Relaxed structures from a DFT study of an O vacancy near the interface of SiO2 on Ge(001)

They can include metastable forms and reference structures, such as a clean host or a free molecule. Learned potentials proposed many of the starting structures, and made any amorphous part.

A periodic cell (Ge96H4O70Si30), relaxed in r2SCAN:
200
Lattice="11.3532 0 0 0 11.3532 0 -0.0758 -0.4005 28.642" pbc="T T T"
O 5.691 11.252 0.337
O 0.012 5.696 0.401
Ge 3.771 3.771 0.619
Ge 6.953 6.835 0.647
Ge 9.755 9.999 0.703
Ge 2.094 1.91 1.033
Ge 10.309 4.421 1.011
Ge 4.544 10.083 1.018
Ge 6.7 1.16 1.085
Ge 1.211 6.755 1.208
Ge 8.386 5.471 2.154
Ge 5.722 8.348 2.231
Ge 11.203 8.541 2.179
Ge 0.121 2.696 2.296
Ge 5.368 2.782 2.298
Ge 2.822 5.347 2.345
Ge 2.861 11.31 2.324
Ge 8.442 11.284 2.297
Ge 6.992 4.071 3.635
Ge 4.224 6.92 3.625
Ge 9.811 7.014 3.587
Ge 1.361 9.848 3.631
Ge 9.922 1.333 3.663
Ge 7.101 9.773 3.716
Ge 4.234 1.271 3.847
Ge 1.367 4.126 3.853
Ge 2.783 8.377 5.028
Ge 8.458 2.715 5.077
Ge 5.648 5.546 5.085
Ge 11.235 5.6 5.089
Ge 8.48 8.362 5.137
Ge 11.322 11.246 5.097
Ge 2.786 2.682 5.222
Ge 5.66 11.172 5.159
Ge 7.076 1.277 6.537
Ge 4.233 4.139 6.549
Ge 9.845 4.163 6.516
Ge 1.356 6.987 6.503
Ge 7.038 6.953 6.536
Ge 4.18 9.768 6.52
Ge 9.91 9.805 6.524
Ge 1.349 1.278 6.585
Ge 11.279 2.74 7.933
Ge 2.78 5.554 7.932
Ge 5.606 8.361 7.934
Ge 8.483 11.213 7.95
Ge 5.643 2.702 7.958
Ge 8.446 5.55 7.97
Ge 11.316 8.397 7.964
Ge 2.777 11.198 7.96
Ge 9.885 1.311 9.348
Ge 7.025 9.79 9.345
Ge 4.206 1.27 9.367
Ge 1.367 4.129 9.368
Ge 7.048 4.125 9.394
Ge 4.199 6.96 9.367
Ge 9.878 6.967 9.386
Ge 1.362 9.813 9.405
Ge 11.288 -0.079 10.786
Ge 2.782 2.684 10.789
Ge 8.471 2.689 10.786
Ge 5.61 5.538 10.793
Ge 11.309 5.542 10.8
Ge 2.803 8.39 10.783
Ge 8.434 8.398 10.789
Ge 5.619 11.197 10.786
Ge 7.054 1.254 12.189
Ge 4.215 4.092 12.203
Ge 9.901 4.081 12.209
Ge 1.39 6.988 12.187
Ge 7.009 6.978 12.223
Ge 4.197 9.798 12.241
Ge 9.827 9.883 12.176
Ge 1.358 1.292 12.254
Ge 11.301 8.497 13.496
Ge 5.654 2.647 13.602
Ge 2.808 5.53 13.585
Ge 8.451 5.511 13.557
Ge 2.749 -0.164 13.673
Ge 8.416 -0.115 13.702
Ge 11.298 2.688 13.712
Ge 5.581 8.38 13.697
Ge 9.925 6.994 14.805
Ge 4.185 1.273 15.039
Ge 7.082 4.067 15.001
Ge 1.344 4.217 15.065
Ge 4.143 6.95 15.104
Ge 1.342 9.76 15.115
Ge 6.981 9.795 15.145
Ge 9.856 1.272 15.172
Ge 0.379 6.185 16.198
Ge 3.05 3.01 16.306
Ge 5.489 5.302 16.342
Ge 8.701 8.466 16.268
Ge 8.797 3.067 16.434
Ge 2.238 7.853 16.352
Ge 5.535 -0.105 16.534
Ge 11.018 10.91 16.53
H 9.875 4.137 16.598
O 4.223 4.198 16.921
O 9.948 9.549 16.871
O 6.612 1.022 17.381
O 2.449 2.329 17.847
O 6.461 5.682 17.797
O 10.864 6.062 17.764
O 8.263 7.661 17.774
H 2.523 8.179 17.816
O 4.604 10.444 17.845
O 8.379 2.722 18.138
O 11.302 -0.023 18.248
O 5.692 8.087 18.166
Si 6.937 7.081 18.463
Si 7.038 1.963 18.625
O 1.283 4.52 18.734
Si 5.167 9.395 18.948
O 5.892 3.024 19.009
Si 2.213 3.269 19.133
Si 0.156 5.588 19.161
O 8.951 10.617 19.378
Si 10.559 10.723 19.557
O 3.556 3.905 19.738
O 6.411 10.001 19.763
O 0.829 6.861 19.907
O 11.039 9.222 19.916
O 7.257 1.121 19.983
O 4.04 8.922 19.993
O 10.405 4.892 20.105
O 7.287 6.998 20.068
Si 5.081 3.753 20.172
Si 7.624 10.928 20.232
O 1.553 2.427 20.351
O 5.562 5.243 20.51
O 10.886 0.323 20.831
Si 0.495 8.17 20.795
Si 6.9 5.848 21.146
O 9.579 2.586 21.178
O 8.028 4.695 21.183
Si 9.547 4.197 21.265
O 1.845 8.887 21.342
Si 3.394 8.427 21.378
O 3.373 6.8 21.506
O 5.167 2.979 21.6
O 7.849 10.68 21.81
Si 10.46 1.433 21.911
Si 1.608 2.919 21.896
O 1.655 4.567 21.87
O 11.065 7.636 22.123
Si 2.675 5.704 22.483
O 0.358 2.193 22.605
O 4.191 9.116 22.612
O 2.895 2.436 22.73
O 10.172 4.611 22.712
O 6.637 6.315 22.682
Si 4.263 3.278 22.909
O 9.656 0.712 23.123
O 3.88 4.84 23.148
Si 8.168 0.09 23.194
O 7.161 1.334 23.444
O 1.784 6.573 23.522
Si 0.375 7.383 23.585
O 4.854 0.156 23.673
Si 4.353 9.998 23.963
O 5.071 2.75 24.189
Si 9.897 5.131 24.192
Si 7.082 6.316 24.247
Si 5.79 1.31 24.294
O 0.606 8.82 24.259
O 7.956 10.393 24.401
O 8.326 5.291 24.466
O 10.701 6.49 24.467
O 7.598 7.808 24.557
O 2.903 10.142 24.644
O 5.507 9.352 24.912
Si 7.11 9.231 25.147
O 10.376 4.015 25.327
O 5.998 5.852 25.348
Si 1.611 9.472 25.335
O 6.116 1.121 25.877
O 8.5 2.202 26.011
O 0.769 10.552 26.199
O 2.165 8.286 26.283
Si 9.606 3.226 26.45
H 4.176 4.628 26.49
H 9.782 8.11 26.599
Si 5.58 4.975 26.673
O 7.516 9.265 26.721
Si 7.015 2.097 26.798
O 6.526 3.636 26.766
Si 8.669 8.423 27.525
Si 0.726 10.815 27.811
Si 2.439 8.364 27.873
O 9.861 3.376 27.958
O 1.501 0.848 28.069
O 5.744 5.761 28.089
O 8.101 7.036 28.128
O 3.94 8.874 28.16
O 7.299 1.541 28.255
O 2.121 6.923 28.484
O 1.433 9.503 28.497
O 10.601 10.89 28.458

A periodic cell (Ge96H4O70Si30, charge +1, net moment 1 μB), relaxed in r2SCAN:
200
Lattice="11.3532 0 0 0 11.3532 0 -0.0758 -0.4005 28.642" pbc="T T T"
O 0.007 5.66 0.347
O 5.603 11.217 0.375
Ge 7.084 6.862 0.717
Ge 9.795 10.098 0.651
Ge 10.214 4.439 0.919
Ge 6.709 1.088 1.012
Ge 3.655 3.697 0.998
Ge 4.494 10.024 1.037
Ge 2.001 1.849 1.068
Ge 1.141 6.782 1.113
Ge 11.18 8.575 2.147
Ge 5.719 8.323 2.244
Ge 0.038 2.741 2.252
Ge 5.488 2.747 2.308
Ge 8.474 5.546 2.256
Ge 8.436 11.273 2.294
Ge 2.727 5.465 2.399
Ge 2.853 11.297 2.36
Ge 9.905 1.34 3.647
Ge 7.027 4.129 3.648
Ge 9.857 7.069 3.638
Ge 1.337 9.845 3.632
Ge 4.229 6.939 3.658
Ge 7.097 9.769 3.71
Ge 4.245 1.289 3.836
Ge 1.317 4.121 3.839
Ge 2.776 8.398 5.05
Ge 8.464 2.731 5.087
Ge 5.639 5.545 5.114
Ge 11.249 5.623 5.127
Ge 11.303 11.255 5.099
Ge 2.782 2.704 5.213
Ge 8.483 8.39 5.167
Ge 5.671 11.189 5.165
Ge 7.082 1.293 6.542
Ge 9.847 4.177 6.526
Ge 1.369 6.999 6.528
Ge 7.041 6.965 6.542
Ge 4.183 9.789 6.522
Ge 9.905 9.828 6.544
Ge 1.348 1.287 6.569
Ge 4.223 4.143 6.563
Ge 11.283 2.747 7.943
Ge 5.607 8.377 7.948
Ge 5.642 2.707 7.974
Ge 2.786 5.566 7.963
Ge 8.446 5.56 7.987
Ge 11.314 8.409 7.984
Ge 2.775 11.213 7.968
Ge 8.482 11.232 7.975
Ge 4.204 1.277 9.376
Ge 9.89 1.322 9.361
Ge 1.368 4.134 9.377
Ge 7.047 4.133 9.402
Ge 4.207 6.972 9.382
Ge 9.877 6.978 9.397
Ge 1.363 9.825 9.412
Ge 7.026 9.801 9.356
Ge 5.616 -0.15 10.805
Ge 11.289 -0.073 10.808
Ge 2.782 2.692 10.809
Ge 8.474 2.699 10.804
Ge 5.614 5.546 10.814
Ge 11.31 5.549 10.814
Ge 2.803 8.399 10.801
Ge 8.432 8.405 10.811
Ge 7.055 1.26 12.196
Ge 4.216 4.099 12.216
Ge 9.908 4.088 12.218
Ge 1.39 6.992 12.197
Ge 7.01 6.982 12.241
Ge 9.828 9.885 12.191
Ge 1.36 1.296 12.27
Ge 4.199 9.8 12.251
Ge 11.299 8.492 13.522
Ge 5.654 2.649 13.623
Ge 2.807 5.538 13.609
Ge 8.457 5.51 13.576
Ge 2.756 -0.162 13.691
Ge 8.414 -0.112 13.72
Ge 11.298 2.695 13.731
Ge 5.579 8.382 13.719
Ge 9.924 6.987 14.828
Ge 7.092 4.063 15.008
Ge 4.189 1.272 15.053
Ge 1.342 4.224 15.081
Ge 4.141 6.956 15.127
Ge 1.352 9.755 15.122
Ge 9.85 1.278 15.177
Ge 6.981 9.797 15.155
Ge 0.367 6.179 16.245
Ge 3.051 3.01 16.322
Ge 8.697 8.462 16.294
Ge 5.508 5.309 16.352
Ge 2.235 7.854 16.388
Ge 8.796 3.067 16.462
Ge 11.025 10.916 16.52
Ge 5.535 -0.113 16.554
H 9.876 4.134 16.619
O 9.981 9.531 16.828
O 4.24 4.198 16.893
O 6.635 0.994 17.38
O 2.448 2.332 17.849
O 6.501 5.676 17.786
O 10.828 6.023 17.782
O 8.268 7.679 17.803
H 2.535 8.199 17.842
O 4.592 10.417 17.83
O 8.366 2.717 18.149
O 5.684 8.063 18.141
O -0.038 -0.006 18.217
Si 6.939 7.079 18.484
Si 7.034 1.938 18.641
O 1.218 4.469 18.755
Si 5.172 9.372 18.939
O 5.859 2.972 18.994
Si 2.215 3.268 19.148
Si 0.125 5.568 19.197
O 8.961 10.616 19.307
Si 10.562 10.746 19.532
O 3.56 3.978 19.655
O 6.436 9.987 19.705
O 0.82 6.868 19.87
O 11.062 9.252 19.885
O 7.272 1.096 19.99
O 4.068 8.902 19.999
Si 5.061 3.746 20.146
O 7.268 7.015 20.085
O 10.383 4.917 20.172
Si 7.651 10.896 20.203
O 1.648 2.388 20.377
O 5.617 5.206 20.465
O 10.853 0.384 20.771
Si 0.498 8.181 20.764
Si 6.876 5.877 21.187
O 9.543 2.629 21.255
O 8.069 4.806 21.343
O 1.858 8.877 21.301
Si 9.572 4.242 21.391
Si 3.395 8.39 21.37
O 3.37 6.764 21.47
O 5.085 2.968 21.565
O 1.68 4.542 21.849
O 7.902 10.599 21.763
Si 10.442 1.443 21.915
Si 1.626 2.894 21.923
O 11.061 7.663 22.089
Si 2.674 5.69 22.478
O 0.366 2.162 22.59
O 4.157 9.056 22.632
O 6.427 6.389 22.671
O 2.881 2.434 22.814
O 10.311 4.584 22.802
Si 4.257 3.274 22.927
O 9.679 0.641 23.096
Si 8.191 0.028 23.152
O 3.879 4.839 23.166
O 7.179 1.272 23.339
O 4.844 0.147 23.489
O 1.774 6.588 23.483
Si 0.374 7.419 23.553
Si 4.314 10.036 23.912
O 5.135 2.717 24.142
O 8.323 5.436 24.113
Si 5.803 1.25 24.176
Si 9.896 5.205 24.232
Si 7 6.316 24.198
O 0.626 8.871 24.202
O 7.945 10.339 24.362
O 10.698 6.584 24.467
O 7.42 7.803 24.628
O 2.873 10.254 24.597
O 5.433 9.446 24.937
Si 7.028 9.27 25.155
Si 1.608 9.536 25.28
O 6.151 5.617 25.413
O 10.078 4.282 25.55
O 6.095 0.913 25.741
O 8.284 2.395 26.019
O 2.201 8.354 26.222
O 0.751 10.578 26.188
H 9.742 8.178 26.525
Si 8.899 3.814 26.579
Si 6.885 1.933 26.719
Si 6.689 4.796 26.749
O 7.465 9.319 26.732
O 6 3.303 26.884
Si 8.678 8.537 27.487
Si 2.424 8.361 27.812
Si 0.773 10.852 27.786
O 9.523 3.451 28.034
O 1.633 0.843 28.054
O 7.272 1.286 28.137
O 6.144 5.55 28.114
H 3.918 3.658 28.204
O 3.931 8.787 28.195
O 8.209 7.211 28.281
O 2.042 6.913 28.384
O 1.446 9.511 28.463
O 10.711 -0.342 28.554

A periodic cell (Ge96H4O70Si30, charge +2), relaxed in r2SCAN:
200
Lattice="11.3532 0 0 0 11.3532 0 -0.0758 -0.4005 28.642" pbc="T T T"
O 0.011 5.657 0.342
O 5.6 11.219 0.372
Ge 9.798 10.103 0.626
Ge 7.085 6.861 0.705
Ge 10.214 4.439 0.906
Ge 6.714 1.086 0.998
Ge 3.664 3.7 0.981
Ge 4.492 10.021 1.022
Ge 2.006 1.852 1.052
Ge 1.145 6.784 1.098
Ge 11.178 8.577 2.137
Ge 0.041 2.739 2.247
Ge 5.721 8.319 2.241
Ge 5.492 2.748 2.301
Ge 8.475 5.55 2.255
Ge 8.442 11.266 2.285
Ge 2.734 5.465 2.389
Ge 2.85 11.296 2.353
Ge 9.904 1.339 3.635
Ge 7.03 4.13 3.638
Ge 4.23 6.94 3.648
Ge 9.859 7.072 3.626
Ge 1.336 9.843 3.62
Ge 7.098 9.768 3.696
Ge 4.246 1.289 3.822
Ge 1.32 4.124 3.825
Ge 2.777 8.399 5.048
Ge 8.467 2.731 5.085
Ge 5.639 5.544 5.114
Ge 11.25 5.625 5.125
Ge 11.306 11.256 5.096
Ge 2.785 2.706 5.21
Ge 8.484 8.39 5.167
Ge 5.672 11.189 5.163
Ge 7.083 1.293 6.534
Ge 9.85 4.176 6.519
Ge 1.37 7 6.521
Ge 7.043 6.963 6.535
Ge 4.186 9.789 6.515
Ge 9.906 9.83 6.536
Ge 1.351 1.288 6.561
Ge 4.224 4.143 6.557
Ge 11.285 2.746 7.946
Ge 5.644 2.706 7.977
Ge 2.787 5.567 7.965
Ge 8.45 5.559 7.99
Ge 5.609 8.378 7.951
Ge 11.316 8.41 7.986
Ge 2.779 11.213 7.97
Ge 8.483 11.233 7.978
Ge 4.205 1.278 9.374
Ge 9.892 1.321 9.359
Ge 1.371 4.134 9.374
Ge 7.048 4.133 9.399
Ge 4.209 6.972 9.38
Ge 9.878 6.98 9.394
Ge 1.365 9.827 9.408
Ge 7.029 9.802 9.354
Ge 5.618 -0.15 10.815
Ge 11.29 -0.074 10.816
Ge 2.783 2.692 10.818
Ge 8.477 2.701 10.812
Ge 5.617 5.546 10.821
Ge 11.313 5.551 10.819
Ge 2.804 8.4 10.806
Ge 8.434 8.406 10.82
Ge 7.06 1.261 12.197
Ge 4.219 4.099 12.22
Ge 9.913 4.092 12.219
Ge 1.393 6.992 12.198
Ge 7.01 6.983 12.244
Ge 9.829 9.886 12.195
Ge 1.361 1.296 12.273
Ge 4.199 9.8 12.253
Ge 11.302 8.492 13.536
Ge 5.657 2.648 13.637
Ge 2.81 5.539 13.621
Ge 8.458 5.511 13.586
Ge 2.758 -0.16 13.702
Ge 8.417 -0.111 13.735
Ge 11.298 2.697 13.743
Ge 5.58 8.383 13.73
Ge 9.928 6.985 14.833
Ge 7.098 4.06 15.014
Ge 4.193 1.27 15.06
Ge 1.343 4.227 15.086
Ge 4.142 6.959 15.136
Ge 1.356 9.756 15.131
Ge 9.85 1.285 15.186
Ge 6.981 9.8 15.159
Ge 3.053 3.01 16.338
Ge 0.368 6.181 16.262
Ge 8.699 8.462 16.306
Ge 5.515 5.309 16.363
Ge 2.24 7.859 16.406
Ge 8.799 3.072 16.484
Ge 11.03 10.924 16.535
Ge 5.537 -0.112 16.571
H 9.881 4.137 16.638
O 9.98 9.54 16.818
O 4.246 4.197 16.89
O 6.636 1.002 17.381
O 6.519 5.675 17.785
O 10.82 6.017 17.786
O 8.277 7.683 17.813
O 4.593 10.408 17.832
O 2.444 2.331 17.855
H 2.544 8.208 17.858
O 5.691 8.057 18.14
O -0.036 -0.001 18.226
O 8.361 2.719 18.163
Si 6.946 7.078 18.493
Si 7.026 1.94 18.653
O 1.205 4.46 18.754
Si 5.176 9.363 18.945
O 5.849 2.973 18.996
Si 2.208 3.267 19.159
Si 0.117 5.562 19.206
O 8.963 10.625 19.306
Si 10.563 10.746 19.543
O 3.554 3.987 19.647
O 6.441 9.981 19.702
O 0.816 6.864 19.866
O 11.059 9.248 19.877
O 7.261 1.092 19.996
O 4.069 8.89 19.997
Si 5.052 3.753 20.148
O 7.276 7.011 20.091
O 10.372 4.912 20.173
Si 7.652 10.894 20.208
O 1.65 2.385 20.387
O 5.614 5.213 20.454
O 10.858 0.379 20.782
Si 0.495 8.178 20.761
Si 6.872 5.872 21.189
O 9.542 2.62 21.259
O 8.059 4.793 21.344
O 1.855 8.876 21.293
Si 9.564 4.234 21.395
Si 3.391 8.386 21.37
O 3.366 6.761 21.473
O 5.074 2.978 21.566
O 7.906 10.594 21.765
Si 10.443 1.439 21.926
Si 1.625 2.892 21.934
O 1.678 4.54 21.852
O 11.056 7.662 22.083
Si 2.669 5.69 22.484
O 0.364 2.162 22.6
O 4.154 9.057 22.629
O 6.42 6.383 22.67
O 2.88 2.435 22.826
O 10.304 4.583 22.803
Si 4.253 3.279 22.934
O 9.681 0.634 23.105
Si 8.192 0.023 23.155
O 3.874 4.843 23.177
O 7.18 1.269 23.337
O 4.842 0.15 23.482
O 1.766 6.59 23.485
Si 0.366 7.42 23.549
Si 4.308 10.04 23.905
O 5.141 2.72 24.142
O 8.316 5.433 24.118
Si 5.802 1.25 24.17
Si 9.89 5.208 24.231
Si 6.99 6.312 24.197
O 0.616 8.875 24.196
O 7.939 10.335 24.364
O 10.688 6.589 24.464
O 7.405 7.799 24.631
O 2.865 10.263 24.586
O 5.422 9.45 24.937
Si 7.016 9.268 25.15
Si 1.602 9.541 25.267
O 6.141 5.611 25.412
O 10.078 4.288 25.552
O 6.093 0.911 25.737
O 8.284 2.394 26.013
O 2.199 8.36 26.21
O 0.746 10.58 26.182
H 9.736 8.167 26.508
Si 8.896 3.815 26.57
Si 6.886 1.93 26.711
Si 6.686 4.791 26.741
O 7.454 9.314 26.731
O 6 3.297 26.893
Si 8.675 8.533 27.468
Si 2.425 8.364 27.797
Si 0.778 10.854 27.775
O 1.64 0.847 28.044
O 9.513 3.451 28.031
O 7.281 1.278 28.128
O 6.143 5.55 28.111
H 3.93 3.663 28.19
O 3.935 8.783 28.185
O 8.218 7.219 28.291
O 2.042 6.916 28.373
O 1.454 9.516 28.457
O 10.722 -0.333 28.558

A periodic cell (Ge96H4O70Si30), relaxed in r2SCAN:
200
Lattice="11.3532 0 0 0 11.3532 0 -0.0758 -0.4005 28.642" pbc="T T T"
Ge 6.843 6.661 0.336
O 5.682 11.269 0.31
O 0.018 5.681 0.398
Ge 3.755 3.726 0.672
Ge 9.736 9.957 0.707
Ge 10.306 4.407 1.014
Ge 4.573 10.057 0.992
Ge 6.682 1.169 1.087
Ge 2.078 1.876 1.056
Ge 1.21 6.731 1.227
Ge 8.313 5.48 2.041
Ge 5.766 8.25 2.097
Ge 11.195 8.521 2.18
Ge 0.112 2.688 2.313
Ge 5.352 2.754 2.341
Ge 2.877 11.274 2.321
Ge 8.429 11.269 2.278
Ge 2.806 5.316 2.381
Ge 9.774 6.977 3.54
Ge 6.998 4.075 3.607
Ge 4.241 6.917 3.586
Ge 1.359 9.83 3.625
Ge 9.911 1.31 3.656
Ge 7.077 9.721 3.654
Ge 4.216 1.236 3.866
Ge 1.35 4.098 3.88
Ge 2.788 8.357 5.007
Ge 8.45 2.705 5.058
Ge 5.647 5.537 5.062
Ge 11.203 5.582 5.075
Ge 8.468 8.342 5.102
Ge 5.656 11.125 5.136
Ge 11.315 11.227 5.089
Ge 2.776 2.657 5.237
Ge 7.068 1.252 6.509
Ge 4.234 4.128 6.535
Ge 9.83 4.144 6.512
Ge 7.032 6.941 6.521
Ge 1.345 6.969 6.478
Ge 4.172 9.744 6.514
Ge 9.898 9.781 6.504
Ge 1.334 1.256 6.59
Ge 5.639 2.682 7.94
Ge 11.267 2.726 7.931
Ge 2.77 5.539 7.916
Ge 5.6 8.344 7.928
Ge 11.31 8.38 7.947
Ge 8.477 11.197 7.932
Ge 8.434 5.537 7.961
Ge 2.77 11.178 7.955
Ge 9.873 1.294 9.342
Ge 7.017 9.779 9.336
Ge 4.199 1.257 9.356
Ge 1.36 4.117 9.36
Ge 7.039 4.107 9.384
Ge 4.189 6.945 9.359
Ge 9.872 6.953 9.375
Ge 1.352 9.795 9.397
Ge 11.281 -0.092 10.779
Ge 2.777 2.673 10.78
Ge 8.462 2.676 10.781
Ge 5.602 5.524 10.784
Ge 11.303 5.532 10.793
Ge 2.795 8.377 10.778
Ge 8.429 8.387 10.778
Ge 5.612 11.188 10.78
Ge 7.044 1.246 12.189
Ge 1.352 1.282 12.246
Ge 4.208 4.082 12.198
Ge 9.894 4.071 12.204
Ge 1.381 6.979 12.186
Ge 7.002 6.969 12.214
Ge 4.188 9.789 12.235
Ge 9.819 9.872 12.17
Ge 11.292 8.491 13.496
Ge 5.649 2.647 13.603
Ge 2.801 5.52 13.581
Ge 8.446 5.506 13.552
Ge 2.742 -0.171 13.671
Ge 8.407 -0.127 13.699
Ge 11.292 2.679 13.706
Ge 5.577 8.374 13.691
Ge 9.916 6.989 14.808
Ge 4.18 1.27 15.036
Ge 7.078 4.07 15.004
Ge 1.338 4.208 15.062
Ge 4.139 6.943 15.097
Ge 1.331 9.757 15.116
Ge 9.848 1.262 15.165
Ge 6.976 9.785 15.15
Ge 0.378 6.182 16.193
Ge 3.045 3.006 16.304
Ge 2.236 7.849 16.345
Ge 8.692 8.452 16.285
Ge 8.797 3.064 16.425
Ge 5.485 5.307 16.351
Ge 5.537 -0.098 16.535
Ge 11.002 10.905 16.534
H 9.882 4.13 16.584
O 4.221 4.195 16.913
O 9.933 9.544 16.884
O 6.609 1.03 17.387
O 6.429 5.694 17.825
O 10.867 6.078 17.762
O 8.256 7.647 17.794
H 2.524 8.17 17.81
O 4.603 10.462 17.848
O 2.447 2.338 17.851
O 8.381 2.731 18.132
O 11.272 -0.009 18.25
O 5.694 8.112 18.186
Si 6.922 7.089 18.49
Si 7.041 1.976 18.625
O 1.27 4.522 18.743
O 5.899 3.04 19.013
Si 5.16 9.421 18.96
Si 2.217 3.282 19.134
Si 0.156 5.607 19.161
O 8.936 10.608 19.407
Si 10.544 10.734 19.565
O 3.562 3.936 19.719
O 6.388 10.032 19.794
O 0.838 6.878 19.903
O 11.043 9.238 19.918
O 7.267 1.143 19.988
O 4.022 8.953 19.994
O 10.393 4.933 20.108
O 7.263 7.012 20.1
Si 5.079 3.761 20.176
Si 7.612 10.948 20.255
O 1.577 2.436 20.36
O 5.565 5.24 20.549
O 10.869 0.342 20.835
Si 0.497 8.184 20.795
O 9.581 2.618 21.171
O 8.037 4.732 21.234
Si 6.889 5.865 21.19
Si 9.554 4.228 21.276
Si 3.392 8.457 21.385
O 1.839 8.903 21.356
O 3.386 6.829 21.505
O 5.141 2.966 21.593
O 7.826 10.718 21.839
Si 10.455 1.462 21.908
Si 1.613 2.939 21.901
O 1.668 4.588 21.861
O 11.063 7.643 22.119
Si 2.687 5.726 22.475
O 0.356 2.216 22.599
O 4.19 9.158 22.613
O 10.207 4.622 22.718
O 6.614 6.319 22.734
O 2.885 2.46 22.759
Si 4.259 3.297 22.911
O 9.645 0.76 23.128
O 3.894 4.865 23.134
Si 8.162 0.129 23.218
O 7.154 1.362 23.5
O 1.794 6.593 23.512
Si 0.386 7.4 23.576
O 4.848 0.18 23.73
Si 4.367 10.009 23.983
O 5.07 2.791 24.193
Si 9.929 5.147 24.194
O 0.618 8.843 24.24
Si 5.775 1.35 24.338
Si 7.127 6.353 24.28
O 7.983 10.436 24.434
O 8.358 5.313 24.462
O 10.723 6.509 24.474
O 7.664 7.849 24.527
O 2.931 10.113 24.696
O 5.543 9.35 24.897
Si 7.144 9.25 25.145
O 10.4 4.037 25.34
Si 1.613 9.457 25.345
O 6.115 5.941 25.476
O 6.062 1.212 25.933
O 8.27 2.574 26.047
O 0.775 10.538 26.211
O 2.112 8.244 26.293
Si 9.581 3.315 26.474
H 9.827 8.164 26.58
O 7.525 9.249 26.725
Si 6.844 2.266 26.875
O 6.133 3.72 26.938
Si 5.635 5.269 26.888
O 4.048 5.494 26.856
Si 8.688 8.389 27.501
H 3.487 5.692 27.618
Si 0.712 10.783 27.823
Si 2.434 8.349 27.871
O 9.974 3.285 27.959
O 8.14 6.959 28.004
O 1.487 0.813 28.096
O 3.933 8.883 28.117
O 7.236 1.67 28.292
O 10.579 10.842 28.445
O 2.19 6.893 28.517
O 1.416 9.463 28.51
